Ti₃CoIr₂ in #123 by r²SCAN -> volume-normalized absorption cross section of a small nanosphere in water (400–700 nm) 8.6 μm²/μm³, volume-normalized absorption cross section of a small nanosphere in water (700–1350 nm) 4.5 μm²/μm³
V₂MoCr in #216 by r²SCAN -> volume-normalized absorption cross section of a small nanosphere in water (400–700 nm) 9.4 μm²/μm³, volume-normalized absorption cross section of a small nanosphere in water (700–1350 nm) 4.1 μm²/μm³
YZn₂Al in #63 by r²SCAN -> volume-normalized absorption cross section of a small nanosphere in water (400–700 nm) 18 μm²/μm³, volume-normalized absorption cross section of a small nanosphere in water (700–1350 nm) 5.9 μm²/μm³
Zr₆Ir₇Ga₁₆ in #225 by r²SCAN -> volume-normalized absorption cross section of a small nanosphere in water (400–700 nm) 13 μm²/μm³, volume-normalized absorption cross section of a small nanosphere in water (700–1350 nm) 5.9 μm²/μm³
Mg₃Au₄Al₇ in #12 by r²SCAN -> volume-normalized absorption cross section of a small nanosphere in water (400–700 nm) 11 μm²/μm³, volume-normalized absorption cross section of a small nanosphere in water (700–1350 nm) 3.1 μm²/μm³
MgHf₄Zn in #123 by r²SCAN -> volume-normalized absorption cross section of a small nanosphere in water (400–700 nm) 13 μm²/μm³, volume-normalized absorption cross section of a small nanosphere in water (700–1350 nm) 4.3 μm²/μm³
Sr₃Re₂O₉ in #166 by r²SCAN -> volume-normalized absorption cross section of a small nanosphere in water (400–700 nm) 0.72 μm²/μm³, volume-normalized absorption cross section of a small nanosphere in water (700–1350 nm) 29 μm²/μm³
YNi₂Al in #51 by r²SCAN -> volume-normalized absorption cross section of a small nanosphere in water (400–700 nm) 19 μm²/μm³, volume-normalized absorption cross section of a small nanosphere in water (700–1350 nm) 4.8 μm²/μm³
YbCu₄Ag in #216 by r²SCAN -> volume-normalized absorption cross section of a small nanosphere in water (400–700 nm) 23 μm²/μm³, volume-normalized absorption cross section of a small nanosphere in water (700–1350 nm) 4.4 μm²/μm³
CsV₃F₉ in #191 by r2SCAN+U -> volume-normalized absorption cross section of a small nanosphere in water (400–700 nm) 0.11 μm²/μm³, volume-normalized absorption cross section of a small nanosphere in water (700–1350 nm) 2.5 μm²/μm³
La₃Au₈Al₃ in #12 by r²SCAN -> volume-normalized absorption cross section of a small nanosphere in water (400–700 nm) 22 μm²/μm³, volume-normalized absorption cross section of a small nanosphere in water (700–1350 nm) 5.2 μm²/μm³
ScMgPdCu in F-43m by r²SCAN -> volume-normalized absorption cross section of a small nanosphere in water (400–700 nm) 33 μm²/μm³, volume-normalized absorption cross section of a small nanosphere in water (700–1350 nm) 3.0 μm²/μm³
LaN₂ in #15 by r²SCAN -> volume-normalized absorption cross section of a small nanosphere in water (400–700 nm) 26 μm²/μm³, volume-normalized absorption cross section of a small nanosphere in water (700–1350 nm) 11 μm²/μm³
Mg₄HfIn₅ in #123 by r²SCAN -> volume-normalized absorption cross section of a small nanosphere in water (400–700 nm) 9.3 μm²/μm³, volume-normalized absorption cross section of a small nanosphere in water (700–1350 nm) 2.6 μm²/μm³
Zr₅Al in #8 by r²SCAN -> volume-normalized absorption cross section of a small nanosphere in water (400–700 nm) 13 μm²/μm³, volume-normalized absorption cross section of a small nanosphere in water (700–1350 nm) 4.3 μm²/μm³
Y₃Mg₃N in #227 by r²SCAN -> volume-normalized absorption cross section of a small nanosphere in water (400–700 nm) 24 μm²/μm³, volume-normalized absorption cross section of a small nanosphere in water (700–1350 nm) 5.4 μm²/μm³
Sr₂Pd₄CuGe₃ in #115 by r²SCAN -> volume-normalized absorption cross section of a small nanosphere in water (400–700 nm) 31 μm²/μm³, volume-normalized absorption cross section of a small nanosphere in water (700–1350 nm) 5.9 μm²/μm³
Co₃RhTe₈ in #12 by r2SCAN+rVV10 -> volume-normalized absorption cross section of a small nanosphere in water (400–700 nm) 17 μm²/μm³, volume-normalized absorption cross section of a small nanosphere in water (700–1350 nm) 6.3 μm²/μm³
Sc₂AgAl₃ in #187 by r²SCAN -> volume-normalized absorption cross section of a small nanosphere in water (400–700 nm) 19 μm²/μm³, volume-normalized absorption cross section of a small nanosphere in water (700–1350 nm) 6.1 μm²/μm³
BaRu₂Al₉ in #191 by r²SCAN -> volume-normalized absorption cross section of a small nanosphere in water (400–700 nm) 12 μm²/μm³, volume-normalized absorption cross section of a small nanosphere in water (700–1350 nm) 7.5 μm²/μm³
SnTe₅ in #10 by r2SCAN+rVV10 -> volume-normalized absorption cross section of a small nanosphere in water (400–700 nm) 11 μm²/μm³, volume-normalized absorption cross section of a small nanosphere in water (700–1350 nm) 3.5 μm²/μm³
CaAu₂Ga₆ in #123 by r²SCAN -> volume-normalized absorption cross section of a small nanosphere in water (400–700 nm) 6.5 μm²/μm³, volume-normalized absorption cross section of a small nanosphere in water (700–1350 nm) 1.5 μm²/μm³
YScZr₂N₄ in #74 by r²SCAN -> volume-normalized absorption cross section of a small nanosphere in water (400–700 nm) 40 μm²/μm³, volume-normalized absorption cross section of a small nanosphere in water (700–1350 nm) 4.2 μm²/μm³
LaPt₅Sn₂ in #71 by r²SCAN -> volume-normalized absorption cross section of a small nanosphere in water (400–700 nm) 19 μm²/μm³, volume-normalized absorption cross section of a small nanosphere in water (700–1350 nm) 5.1 μm²/μm³